Computed values

| formula | space group | system | method | remark | result |
|---|---|---|---|---|---|
| silicon (Si) | - | substitutional nitrogen paired with a nickel interstitial defect, total magnetic moment 0 μB for q = +1 and 1 μB for q = 0, metastable configuration at q = 0 | DD-r²SCAN | other motions may carry the capture; such barriers missed their lab check, and real ones can be far lower | Eb (Marcus), electron capture, q = +1 0.31 eV |
| tetragonal rutile tin dioxide | - | nickel atom occupying a tin lattice site, total magnetic moment 0 μB for q = 0 and 1 μB for q = -1, metastable configuration at q = -1 | DD-r²SCAN | a lower electronic state was found; such barriers missed their lab check, and real ones can be far lower | Eb (Marcus), electron capture, q = 0 0.58 eV; classical hole-capture energy barrier from the crossing of the configuration-coordinate curves, initial charge -1 0.10 eV; Marcus activation energy for hole capture by the defect in charge state -1 0.08 eV |
| monoclinic ZrO2 | P21/c | Nb on Zr's site, net spin 0 μB at charge +1 and 1 μB at charge 0 | DD-r²SCAN | such barriers missed their lab check, and real ones can be far lower | Eb (Marcus), electron capture, q = +1 0.24 eV |
| monoclinic HfO2 | P21/c | Mg on Hf's site next to a vacancy of O, on the O site with 3 Hf neighbours at a mean 2.08 Å, net spin 1 μB at charge +1 and 0 μB at charge 0 | HSE06 hybrid DFT | one charge is never the lowest (negative U); from an extrapolated curve; such barriers missed their lab check, and real ones can be far lower | Eb (Marcus), electron capture, q = +1 2.44 eV |
| gallium arsenide (GaAs) | - | selenium atom occupying an arsenic lattice site paired with an arsenic-site vacancy, net magnetization 0 μB (q = +2), 1 μB (q = +1) | r2SCAN meta-GGA | one charge is never the lowest (negative U); the pair isn't bound at some charges; the carrier changes its orbital on the way; one vibration describes it poorly; such barriers missed their lab check, and real ones can be far lower | Eb (Marcus), electron capture, q = +2 0.01 eV; classical hole-capture energy barrier from the crossing of the configuration-coordinate curves, initial charge +1 0.04 eV; Marcus activation energy for hole capture by the defect in charge state +1 0.02 eV |
| 4H-silicon carbide | P6_3mc | nitrogen atom occupying a carbon lattice site paired with a nitrogen interstitial defect, at the k site of the C sublattice, magnetization 1 μB (charge state +1) and 0 μB (charge state 0), metastable geometry in charge state 0 | HISS | it has rearranged away from the named sites; the carrier changes its orbital on the way; such barriers missed their lab check, and real ones can be far lower | Marcus activation energy for hole capture by the defect in charge state 0 0.08 eV |
| bixbyite In2O3 | Ia-3 | Cd on In's site, on the In site with 6 O neighbours at a mean 2.19 Å, net spin 2 μB at charge +1 and 1 μB at charge 0 | HISS | the same atoms are lower as another defect; the carrier changes its orbital on the way; such barriers missed their lab check, and real ones can be far lower | Eb (Marcus), electron capture, q = +1 0.44 eV |
| gallium nitride (GaN) | - | tantalum interstitial defect, net magnetization 0 μB (q = +5), 1 μB (q = +4) | DD-r²SCAN | the same atoms are lower as another defect; an unsure charge correction; such barriers missed their lab check, and real ones can be far lower | Eb (Marcus), electron capture, q = +5 1.39 eV; classical hole-capture energy barrier from the crossing of the configuration-coordinate curves, initial charge +4 0.00 eV; Marcus activation energy for hole capture by the defect in charge state +4 0.00 eV |
| c-boron nitride | - | nitrogen antisite on the boron site, net magnetization 0 μB (q = 0), 1 μB (q = -1) | HSE06 hybrid DFT | a lower electronic state was found; from an extrapolated curve; such barriers missed their lab check, and real ones can be far lower | Eb (Marcus), electron capture, q = 0 0.17 eV |